Simulation summary

[rSCAN] tetragonal GaBP2 (P-4m2), tin replacing gallium, 1 of 8 replaced (remark: doubtful: it includes the strain energy of another functional's geometry): substitution energy = 2.36 eV
[PBE] rhombohedral AlGaN2 (R-3m), neutral aluminum-on-gallium antisite defect, supercell size: 28 atoms: average displacement of first-nearest-neighbor atoms away from the defect site = -0.040 Å, largest displacement magnitude among host-lattice atoms = 0.041 Å
[PBEsol] ScGaO3 (R32): bulk elastic modulus = 201 GPa
[PBEsol] LaIrP (I41md): average DOS within approximately ±0.2 eV of the Fermi level = 0.595 states/eV per atom
[SevenNet-l3i5 (machine-learned potential)] rhombohedral HfNbCN (R3m), molybdenum replacing niobium, 1 of 7 replaced: substitution energy = 1.58 eV
[PBE] Mg3SSe2 (P3m1), (11-20) surface, 4.2 Å film: ionization potential = 6.44 eV
[LDA] Ga5PAs4 (R3m), (11-20) surface, 8.1 Å film (remark: doubtful: it includes the strain energy of another functional's geometry): surface formation energy = 0.81 J/m2
[PET-OMat-S (machine-learned potential)] Ir2NiSi6 (Immm), (100) surface, 5.9 Å film: surface formation energy = 1.32 J/m2
[PBEsol] ilmenite-type cadmium metastannate(0001) slab, slab thickness = 15.0 Å: electron affinity (EA) = 5.00 eV
[PBEsol] CrFeB2 (Pmc21): formation energy = -0.46 eV atom⁻¹
[PET-MAD-S 1.6 (machine-learned potential)] rhombohedral HfZr4Se10 (R-3m), neutral selenium vacancy defect (site 3 of 5), 45-atom supercell, elemental reference states: E_form = 0.22 eV
[PBEsol] alpha-calcium(110) slab, slab thickness = 9.6 Å: theoretical energy gap = 0.00 eV [experiment: bulk Ca (fcc, Fm-3m): band gap = 0 eV (a metal, no gap)]
[r2SCAN+D3(BJ)] orthorhombic ZrTiO4 (zirconium titanate) (Pmma), (100) surface plane, slab thickness = 7.8 Å: ionization potential = 6.94 eV
[PBE] zinc-blende GaBi (F-43m), Cd substituting for Ga, 1 in 16: average DOS within approximately ±0.4 eV of the Fermi level = 0.135 states/eV per atom
[PBE] rutile hafnium oxide(001) slab (P42/mnm), slab thickness = 6.4 Å: surface formation energy = 1.65 J/m2
[PBE+D3] tetragonal GeSiO4(001) slab (P-421m), slab thickness = 16.7 Å: electron affinity (EA) = 5.38 eV